Simulation summary

Q: What does TASK on r2SCAN geometries give for ZnSe:Ga (F-43m, N_Ga = 6.9×10²⁰ cm⁻³, 3.12% of Zn sites) (without spin-orbit coupling, periodic arrangement of neutral dopant atoms, undoped bulk r2SCAN cell dimensions) (remark: not checked against measurements; its carriers are neither clearly free nor bound)?
A: The calculated Ga s in-gap level position (majority spin, mean) relative to the valence band maximum is 2.46 eV, the calculated majority-spin Ga s gap-level bottom above the VBM is 2.24 eV, the calculated top of the spin-majority Ga s states within the gap relative to the valence band maximum is 2.51 eV, the occupation of the majority-spin Ga s level in the band gap is 100 % and the Ga projection of the majority-spin Ga s-like in-gap band is 37 %.